Computed values

crystal & system & functional & remark & result \\
\hline
isolated neutral Xe–Os diatomic system & lowest electronic state found, head-on collision, vs. center-of-mass energy & scalar-relativistic r2SCAN & not checked against measurements & minimum approach distance at an energy of 300 eV 1.021 Å; minimum approach distance at an energy of 1000 eV 0.763 Å; minimum approach distance at an energy of 3000 eV 0.562 Å \\
isolated neutral C–Cu diatomic system & lowest electronic state found, head-on collision, vs. center-of-mass energy & scalar-relativistic ωB97M-V & not checked against measurements & minimum approach distance at an energy of 1000 eV 0.3473 Å; minimum approach distance at an energy of 3000 eV 0.2144 Å \\
isolated neutral H–Sr diatomic system & lowest electronic state found, head-on collision, vs. center-of-mass energy & scalar-relativistic MP2 & not checked against measurements & minimum approach distance at an energy of 3000 eV 0.0933 Å \\
an isolated pair of neutral Cr and Mo atoms & lowest electronic state found, head-on collision, by centre-of-mass energy & scalar-relativistic LDA & not checked against measurements & minimum approach distance at an energy of 1 eV 1.437 Å; minimum approach distance at an energy of 3 eV 1.400 Å; minimum approach distance at an energy of 10 eV 1.312 Å; minimum approach distance at an energy of 30 eV 1.178 Å; minimum approach distance at an energy of 100 eV 0.982 Å; minimum approach distance at an energy of 300 eV 0.791 Å \\